Simulation summary

Task: estimate the r2SCAN+U result for the double perovskite WCoBa$_{2}$O$_{6}$ (100) surface (terminated by half a layer of Ba, with O beneath).
Answer: out-of-plane displacement of outer barium atoms (positive away from the slab centre) -0.24 angstrom

Q: What does r2SCAN+U give for the (110) surface of Rb2Mn3O4 [C2/c] (ending in Rb over O)?
A: The out-of-plane displacement of outer rubidium atoms (positive away from the slab centre) is -0.09 angstrom.

Task: estimate the r2SCAN+rVV10 result for the rhombohedral InSb$_{2}$Te$_{4}$ (0001) surface [R$\bar{3}$m, No. 166] (Te-terminated, with Sb beneath).
Answer: out-of-plane displacement of outer tellurium atoms (positive away from the slab centre) -0.01 angstrom

Q: What does r2SCAN+rVV10 give for the monoclinic Bi$_{3}$AsTe$_{3}$ (101) surface [P2$_{1}$/m, No. 11] (Bi-terminated, with AsTe$_{3}$ beneath)?
A: The out-of-plane displacement of outer bismuth atoms (positive away from the slab centre) is -0.14 angstrom.

Q: What does r²SCAN give for the (101) surface of NdPdSn [Pnma] (ending in Nd over NdPdSn)?
A: The out-of-plane displacement of outer neodymium atoms (positive away from the slab centre) is -0.17 angstrom.

Task: estimate the r²SCAN result for the (010) surface of Cu2HgSiSe4 [Pmn21] (ending in 2 Se over 2 Cu).
Answer: out-of-plane displacement of outer selenium atoms (positive away from the slab centre) 0.04 angstrom

Q: What does r²SCAN give for the (11-21) surface of NbGe2 [P6222] (ending in NbGe2 over NbGe2 and NbGe2)?
A: The out-of-plane displacement of outer germanium atoms (positive away from the slab centre) is -0.02 angstrom and the out-of-plane displacement of outer niobium atoms (positive away from the slab centre) is -0.26 angstrom.

Q: What does r²SCAN give for the hexagonal Al$_{3}$ScC$_{3}$ (10$\bar{1}$0) surface [P6$_{3}$/mmc, No. 194] (terminated by Al$_{2}$C (out of Al$_{3}$C$_{3}$), with AlC$_{2}$ (out of Al$_{3}$C$_{3}$) and 2 Sc beneath)?
A: The out-of-plane displacement of outer aluminum atoms (positive away from the slab centre) is -0.23 angstrom and the out-of-plane displacement of outer carbon atoms (positive away from the slab centre) is -0.03 angstrom.

Q: What does r²SCAN give for the hexagonal CuTmGe (10$\bar{1}$0) surface [P6$_{3}$/mmc, No. 194] (CuGe-terminated, with 2 Tm beneath)?
A: The out-of-plane displacement of outer copper atoms (positive away from the slab centre) is -0.04 angstrom and the out-of-plane displacement of outer germanium atoms (positive away from the slab centre) is 0.02 angstrom.

Q: What does r²SCAN give for the orthorhombic Mn$_{2}$MgSe$_{3}$ (103) surface [Immm, No. 71] (Mn2MgSe3-terminated, with Mn2MgSe3 beneath)?
A: The out-of-plane displacement of outer selenium atoms (positive away from the slab centre) is 0.09 angstrom, the out-of-plane displacement of outer manganese atoms (positive away from the slab centre) is -0.17 angstrom and the out-of-plane displacement of outer magnesium atoms (positive away from the slab centre) is -0.14 angstrom.

Task: estimate the r²SCAN result for the tetragonal Pt$_{2}$YGe$_{2}$ (112) surface [P4/nmm, No. 129] (PtGe-terminated, with Y$_{2}$Pt$_{2}$Ge$_{2}$ beneath).
Answer: out-of-plane displacement of outer germanium atoms (positive away from the slab centre) 0.00 angstrom and out-of-plane displacement of outer platinum atoms (positive away from the slab centre) -0.39 angstrom

Task: estimate the r²SCAN result for the hexagonal NiZr$_{6}$As$_{2}$ (10$\bar{1}$0) surface [P$\bar{6}$2m, No. 189] (Zr-terminated, with As beneath).
Answer: out-of-plane displacement of outer zirconium atoms (positive away from the slab centre) -0.30 angstrom